Ir2GaSi in Fm-3m / r²SCAN / root-mean-square Fermi velocity 7.54 10⁵ m/s
CdHfF6 in Fm-3m / HSE / magnetic moment 0.00 μB/atom
HfTiN in Cmmm / GGA-PBEsol / resistivity at 300 K 26.6 μΩ cm
Hg2Pd3O8 in R-3m, temperature: 300 / Boltzmann equation in PET-MAD, on a structure that the potential relaxed and DFT didn't / mean lattice thermal conductivity at 300 K by the Boltzmann equation in a learned potential 6.56 W/(m K) / lattice thermal conductivity in its best direction at 300 K by the Boltzmann equation in a learned potential 7.82 W/(m K) / lattice thermal conductivity in its worst direction at 300 K by the Boltzmann equation in a learned potential 4.03 W/(m K) / ratio of the best direction's lattice thermal conductivity to the worst's at 300 K by the Boltzmann equation in a learned potential 1.94 / mean lattice thermal conductivity with one isotope of each element at 300 K by the Boltzmann equation in a learned potential 6.64 W/(m K) / mean width of the phonons, as a share of their frequency, at 300 K by the Boltzmann equation in a learned potential 1.3 %
ZnTiF6 (zinc fluorotitanate) in Fm-3m / HSE / calculated least direct gap 6.68 eV
Nb4SnSiC2 in P-6m2 / r²SCAN / magnetic moment 0.00 μB/atom
CaPI in P21/m / rev-vdW-DF2 / density 4.01 g/cm³ / energy above competing phases 68 meV/atom / states at Fermi level 0.09 per eV per atom
Na2SrIn2O5 in Cm / HSE / magnetic moment 0.00 μB/atom
CsLiBe2Cl6 in P1 / r2SCAN+rVV10 / formation energy -1.97 eV/atom
FeSi2 (iron disilicide) in P4/mmm / r²SCAN / density 5.06 g/cm³ / energy above competing phases 71 meV/atom / cohesive energy 4.88 eV/atom / states at Fermi level 0.30 per eV per atom [measured: density = 4.75 g/cm³ (tetragonal)]
defect chalcopyrite cadmium indium selenide / r2SCAN+rVV10 / density 5.46 g/cm³ / energy above competing phases -25 meV/atom / cohesive energy 3.20 eV/atom [measured: density = 5.54 g/cm³ (β)]
LiTlHPO3 in P3 / HSE / calculated least direct gap 5.59 eV